Simulation summary

LiNbO3-type ScFeO3 was studied in r2SCAN+U, where its misfit strain for the best symmetry-preserving match to Co(0001) equals 5.0 %.